diamond-cubic Ge (Fd-3m), C on Ge's site next to Ga on Ge's site, at the measured lattice, charge -1, C3v symmetry, local vibrational mode: the highest of 2, 2-fold degenerate by HSE06 -> harmonic wavenumber (64-site cell, one k-point) 555 cm-1
Ge in place of one Si atom 2.1 Å below the Sc-terminated ScSi(010) surface, axes c < a < b by r2SCAN+rVV10 on rescaled rev-vdW-DF2 geometries (remark: the same calculation in rev-vdW-DF2 missed its lab check on pure metals; run without spin, though it may be magnetic) -> substitution energy (Ge taken from solid Ge, Si returned to solid Si) -0.03 eV
Mg-doped polar orthorhombic (Pca2_1) Hf0.5Zr0.5O2 with Mg on 3.12% of cation sites, compensating vacancies on 1.56% and uncompensated vacancies on 1.56% of the O sites, fully relaxed, one Zr16Hf15MgO62 special quasirandom structure (SQS), single-domain, x_1 along the long axis and x_3 along P, with P referenced to fluorite by LDA (remark: not checked against measurements) -> piezoelectric constant e33 -1.40 C/m², piezoelectric constant e31 -0.76 C/m², piezoelectric constant e32 -1.29 C/m², piezoelectric constant e15 -0.02 C/m², piezoelectric constant e24 0.87 C/m²
As dangling bond (backed by one Al, one Ga and one In) with added SH near the interface of Al2O3 on As-terminated In0.5Ga0.5As(001), interface 1 (Al2O3 on the upper As-terminated In0.5Ga0.5As(001) face), 1.1 Å into the In0.5Ga0.5As by r2SCAN (remark: one site in one model; the site was built around H, so may be tight; a lower structure may be missing; the passivant doesn't stay bonded at the defect; the defect moves or rebonds away from this site; not checked against measurements) -> binding energy (positive if bound) relative to a free SH radical (charge 0 before and after) 2.40 eV, binding energy (positive if bound) relative to a free SH radical (Fermi level at the VBM of In0.5Ga0.5As) 2.12 eV, binding energy (positive if bound) relative to a free SH radical (Fermi level at mid-gap of In0.5Ga0.5As) 2.22 eV, binding energy (positive if bound) relative to a free SH radical (Fermi level at the CBM of In0.5Ga0.5As) 2.31 eV
a-InZnO (In:Zn = 1:1), O atom (bonded to 4 Zn; 3.41 Å from the defect) at interstitial H (charge -1; as a hydroxyl; nearest metals Zn at 2.4 Å, Zn at 2.5 Å, Zn at 2.6 Å, Zn at 2.8 Å and In at 3.3 Å) by r2SCAN (remark: not checked against measurements; a learned potential made the glass; it may ionize in a larger cell; metals trap two of the electrons, and in HSE06 such forms are almost never as stable as charge +1; without the cell's charged background, about 0.2 eV higher per unit of positive charge; with the core hole its sign may differ) -> initial-state O 1s binding-energy shift (relative to its element's mean in the defect-free film) -0.28 eV, initial-state O 1s binding-energy shift (relative to the same atom without the defect) -0.27 eV
gas-phase dissociative electron attachment e⁻ + Ti(OtBu)4 → Ti(OtBu)3⁻ + OtBu by PBE0-D3(BJ)//ωB97X-D3(BJ) (remark: not checked against measurements) -> thermochemical threshold energy at 0 K 4.08 eV
Mg1 O1, Cr replacing Mg, overall spin moment 2 μB when the defect charge is +2, 3 μB when it is +1 by HSE06 + one-dimensional multiphonon theory (remark: other routes probably dominate; such values missed their lab check badly, and real capture can be far faster) -> direct multiphonon capture cross-section at 300 K (hole capture at charge +1) 2.6e-23 cm², direct multiphonon capture cross-section at 150 K (hole capture at charge +1) 3e-24 cm², direct multiphonon capture cross-section at 450 K (hole capture at charge +1) 7.9e-23 cm², direct multiphonon capture coefficient at 300 K (hole capture at charge +1) 2e-16 cm³/s, activation energy of the capture cross-section near 300 K (hole capture at charge +1) 0.07 eV
Ge4 S3 Se1 (P-1, triclinic), I replacing Se, ordered alloy, elemental reference states for all atomic chemical potentials by HSE06 (remark: not checked against measurements) -> formation energy with Fermi level in mid gap 1.05 eV, most stable charge with Fermi level in mid gap 1 e, formation energy with Fermi level at valence band top (charge +1) 0.23 eV, formation energy with Fermi level at valence band top (charge -1) 3.12 eV
Fe substituting for Ti with an associated O vacancy at the (110) 180° domain wall in the tetragonal phase of PbTiO3, a and b fixed to SrTiO3, charge state +1, defect sites at (0.5, 0.5, 0.5) and (0.5, 0.5, 0) in the non-polar parent cell, 91 Å² of wall per defect by PBEsol on r2SCAN+rVV10 geometries (remark: not checked against measurements; the wall slides freely from some places; uncorrected for its images' field, which can attract the wall) -> highest overall climb for the wall to pass the defect (easier direction) 0.499 eV, highest overall climb for the wall to pass the defect (harder direction) 0.773 eV
splitting of Al(CH3)3F* into Al(CH3)2F* + CH3* on the mixed aluminum/ruthenium-terminated RuAl(110) surface by harmonic transition-state theory on rev-vdW-DF2 (remark: this method missed its lab check on barriers; a bond is so stretched that an adsorbate may be little more than its pieces) -> log10 of the forward rate constant in s⁻¹ (200 °C) 12.3, log10 of the forward rate constant in s⁻¹ (300 °C) 12.4, log10 of the forward rate constant in s⁻¹ (400 °C) 12.6
MoP (P-6m2), WC-type structure, in shear on (10-10) along [-12-10], other stresses relaxed by r2SCAN (remark: this method missed its lab check) -> ideal shear strength (first peak of the true stress) 17.2 GPa, ratio of the ideal strength to the shear modulus 0.141
pristine Ir(111), band of the rock of CH3 bonded to N (the 2nd highest in wavenumber of 3 such; one mode per cell) at the reacting site before the step SiMe3* → SiMe2* + Me* (earlier: SiMe3(NMe2) dissociates at its bond to NMe2), A_cell = 1.0 nm² by PBEsol (remark: not checked against measurements) -> infrared intensity (per cell, field normal to the surface) 0.0 km/mol